Computed values

We ran r²SCAN on orthorhombic Zn₄MnSe₄S (space group Imm2, no. 44) and found that its incompressibility is 65 GPa.

When spinel ZnIn₂O₄ (space group Fd3̄m, no. 227) is calculated with Boltzmann equation in r2SCAN, the relative coherence contribution to the lattice thermal conductivity at 300 K (BTE, r2SCAN) is 2.38 %, the ratio of largest to smallest principal lattice thermal conductivity at 300 K from the phonon Boltzmann equation at the r²SCAN level is 1.00, the lowest directional κ_L at 300 K (r2SCAN, phonon BTE) is 18.20 W/(m·K), the average phonon linewidth-to-frequency ratio at 300 K from the Boltzmann transport equation with r2SCAN is 1.50 % and the r2SCAN direction-averaged lattice thermal conductivity κ_L at 300 K is 18.2 W/(m·K).

We ran r2SCAN+rVV10 on orthorhombic Ag₂SnTe₂S (space group Cmc2₁, no. 36) and found that its electron DOS mass is 0.08 m_0, its hole density-of-states effective mass is 1.63 m_0, its smallest vertical gap to the next band up among states near the conduction band edge is 0.77 eV, its electron effective mass in the lightest direction is 0.06 m_0, its maximum directional electron effective mass is 0.15 m_0 and its absolute CBM offset between spin channels is 0.00 eV.

When tetragonal BaCrN₂ (space group P4/nmm, no. 129) is calculated with r²SCAN, the elastic shear modulus is 44 GPa and the Young's modulus E is 118 GPa.

When tetragonal CuGa₃P₂Se₂ (space group P4̄m2, no. 115) is calculated with PBEsol, with the gap widened to HSE06's, the ε_∞ (scissor-corrected to the HSE06 gap) is 8.6 and the static dielectric constant with the band gap corrected to the HSE06 value is 10.7.

When Ba5Bi3O (space group I4/mcm) is calculated with HSE (remark: the magnetic order is undecided), the net spin moment is 0.00 μB per atom.

When stannite Cu2ZnSiTe4 (space group I-42m) is calculated with a photodiode's simulation (drift-diffusion, with HSE06's gap and AMSET on r2SCAN's bands), the photodiode f_3dB is 40.79 GHz, the product of 3 dB bandwidth and QE is 40.78 GHz, the saturation photocurrent density is 2814.7 A/cm² and the quantum efficiency at a wavelength of 630 nm is 100 %.

When Li2ZnF4 (space group C2/m) is calculated with r²SCAN, the net spin moment is 0.00 μB per atom.

When the (101) face of orthorhombic ScCoSi (space group Pnma, no. 62) is calculated with r2SCAN+rVV10, the work function Φ is 3.43 eV.

When tetragonal CrVO₅ (space group P4/n, no. 85) is calculated with r2SCAN+U+rVV10, the maximum on-site magnetic moment is 0.56 μB, the volume magnetization μ_0M is 0.00 T and the energy advantage of parallel spin alignment over the best alternative arrangement is -22 meV per magnetic atom.

When rhombohedral La₂C (space group R3̄m, no. 166) is calculated with r²SCAN, the ρ_calc is 5.69 g cm⁻³, the energy above the convex hull of competing phases is -34 meV per atom, the cohesion energy is 5.38 eV atom⁻¹ and the total density of states (TDOS) at E_F is 0.61 per eV per atom.

We ran r2SCAN+rVV10 on monoclinic SrGa₄Se₇ (space group Pc, no. 7) and found that its formation energy from the elements is -0.97 eV atom⁻¹.

We ran r²SCAN on the (21̄1̄6) face of rhombohedral Zr₂Te₃ (space group R3̄, no. 148) and found that its work function Φ is 4.04 eV.

We ran r²SCAN on Ba2SrZn2P4 (space group C2/m) and found that its calculated band gap is 0.10 eV.

We ran r²SCAN on orthorhombic MoB and found that its formation energy from the elements is -0.52 eV atom⁻¹. In the lab, MoB (phase not stated) shows a formation enthalpy of -21 kcal/mol (298 K).

We ran r2SCAN+rVV10, from the optical spectrum on rhombohedral Ni₃TeSe (space group R3, no. 146) and found that its free-carrier plasma frequency ω_p is 3.49 eV.